First-principles data

When La₃Te₄ in I4̄3d is calculated with a learned potential, quasi-harmonic to first order, on a structure that the potential relaxed and DFT didn't, the linear thermal expansion coefficient αc at 300 K calculated with a machine learning interatomic potential is 14.9 ppm/K.
When Cu₂ZnSiSe₃S in Cm is calculated with strained cells' levels (r2SCAN, without spin-orbit coupling), the hole deformation potential is 1.7 eV.